Simulation summary

r2SCAN+rVV10 shifted to the HSE06 gap predicts that K2Hg2PtCl8 in C2/m, #12 has a refractive index at long wavelengths of 1.89, an electronic permittivity of 3.58, a refractive index at 589 nm of 1.94, a birefringence at long wavelengths of 0.195, a birefringence at 589 nm of 0.204 and a Abbe number of 25.
r²SCAN gives Ca2SnSbN in P4/mmm a unscreened plasma energy of free electrons of 3.83 eV, a least unscreened plasma energy over polarisations of 3.69 eV, a lowest plasmon of 13.69 eV, a plasmonic quality −ε1/ε2 at 633 nm of 0.00, a sunlight absorbed by an opaque piece of 45 % and a daylight through a 10 nm film of 31 %.
r2SCAN+rVV10 gives C9H16O4 in C2/c, #15 an electrons per atom (filled shells, C 2p) of 2.8, a band centre from the valence band top (filled shells, C 2p) of -3.72 eV, an electrons per atom (filled shells, H 1s) of 0.7, a band centre from the valence band top (filled shells, H 1s) of -4.06 eV, an electrons per atom (filled shells, O 2p) of 4.7 and a band centre from the valence band top (filled shells, O 2p) of -3.27 eV.
r²SCAN gives Hf2FeRh in P4/mmm, #123 a colour CIELAB (L*) of 73, a colour CIELAB (a*) of 2, a colour CIELAB (b*) of 1 and a colour CIELAB (C*) of 2.